Calculated properties

## aqueous cleavage of the Zn-O bond of Zn(OH)(H2O)2-OSn(OH)3 (a cluster model of an oxide of In, Ga, Zn or Sn, such as IGZO or ITO) by HF with H3O⁺, 3 further explicit waters, etchant at 1 mol/L, its parts already together, a path on which the metal first binds the new group
PBE0-D3(BJ)/SMD//B3LYP-D4 results
remark: this method missed its lab check; no saddle was found, so a constrained structure stands in for it; includes the metal's uptake of water; the metal may hold too few waters; forms with a further bridge, which can be much lower, were left out
ΔG(separated reactants → Zn-O cleavage TS3) at 25 °C: -107.7 kJ/mol

## Al2O3/In0.5Ga0.5As(001) stack (cation-terminated substrate), model's 3 O atoms bonded to two Al in the amorphous Al2O3 in a stack
PBEsol on HSE06 geometries results
remark: atoms' shifts narrowly missed their lab check; one small model of the interface; the alloy is an ordered stand-in
mean initial-state ΔBE(O 1s) relative to the a-Al2O3 interior average: -0.75 eV
minimum initial-state ΔBE(O 1s) vs. mean line in the a-Al2O3 interior: -0.81 eV
upper end of the range of initial-state O 1s binding-energy shifts from the average line inside the a-Al2O3: -0.68 eV

## In2O3(111) (bixbyite, initially clean) + 10.1 H(ads) per nm², reaction H(g) → H(surface), 1.78 nm² cell
HSE06//r2SCAN+rVV10 results
remark: not checked against measurements; a rebuilt layer, which a real surface needn't reach; electrons probably enter the slab's conduction band, so it's sensitive to the cell and method
average reaction energy from zero to this coverage: -2.60 eV

## gas-phase dissociative ionization e⁻ + Al(EtCp) → Al + EtCp⁺ + 2 e⁻
CCSD(T)//ωB97X-D3(BJ) results
remark: not checked against measurements; a ground state's spin is unsure
thermodynamic energy threshold E_thr at 0 K: 11.96 eV

## N on O's site in amorphous In-Ga oxide (In:Ga = 3:1), mean over sites
HSE06 (relaxed in HSE06) results
remark: a learned potential made the glass; not checked against measurements, and a related check on crystals missed
ΔE for filling V_O with ½N2 (q = +2 → -1, E_F = E_CBM, negative if favorable): 1.14 eV

## gaseous Ru(HCOO)Cp(CO)2
ωB97X-D3(BJ) results
magnitude of the dipole moment: 6.09 D

## YNiIn2 [Cmcm, No. 63], r2SCAN structure, axes a < c < b
r2SCAN + spin-orbit coupling + Boltzmann transport with a constant mean free path results
remark: the same calculation in r2SCAN missed its lab check
apparent carrier concentration from the magnitude of the mean Hall coefficient at 295 K: 1.72 ×10²² cm⁻³
μ_H/λ at 295 K (mean free path λ in nm): 1.86 cm2/V·s

## monoclinic hafnia, Bi on the Hf site (BiHf), net spin 0 μB at charge +1 and 1 μB at charge 0
DD-r2SCAN results
remark: one charge is never the lowest (negative U)
E(+1/0) - E_VBM: 2.57 eV
E_CBM - E(+1/0): 4.01 eV

## Ti(CH3)2Cp adsorbed on Si/Ti-terminated C54-TiSi2(131) (axes a < b < c)
RPBE//rev-vdW-DF2 results
remark: the same calculation in rev-vdW-DF2 missed its lab check
formation energy E_f with respect to solid titanium and gaseous CH4 and H2: 5.96 eV

## fragmentation of gaseous RhF4⁺ to RhF3⁺ and a neutral F atom
ωB97M-V//ωB97X-D3(BJ) results
remark: not checked against measurements; a ground state's spin is unsure
ΔE_diss(0 K): 1.82 eV

## fragmentation of gaseous NiCl2(OH2)⁺ to NiCl(OH2)⁺ and a neutral Cl atom
ωB97M-V//ωB97X-D3(BJ) results
remark: not checked against measurements; spin-contaminated
ΔE_diss(0 K): 1.25 eV

## clean (111) facet of Cu, reaction Ru(tmm)(CO)3 → Ru(tmm)(CO)2* + CO* (Ru(tmm)(CO)3 = tricarbonyl(trimethylenemethane)ruthenium) at a full inhibitor layer of 2,2,6,6-tetramethyl-3,5-heptanedione (enol) (bound by Hthd → C11H19O2* + ½ H2; 1.3 per nm²), less one molecule per cell,, 1.48 nm² cell
r2SCAN+rVV10 results
remark: an unconfirmed saddle; the inhibitors move aside, over an unknown barrier
Bader atomic charge of the Cu atom taking part in the reaction, at the transition state: 0.13 e
Bader atomic charge of the Ru atom taking part in the reaction, at the transition state: 0.61 e
Bader atomic charge of the C atom taking part in the reaction, at the transition state: 0.75 e